First-principles data

In2CoNiSn2 in R3m, +1.6% biaxial strain in the (11-20) plane | LDA | density of states within about 0.2 eV of the Fermi level 0.613 states/eV per atom | energy relative to the unstrained cell 4.985 meV/atom | mean in-plane stress, positive in tension 2.473 GPa
LaZn2SbAs in No. 129 | r2SCAN | formation energy -0.56 eV per atom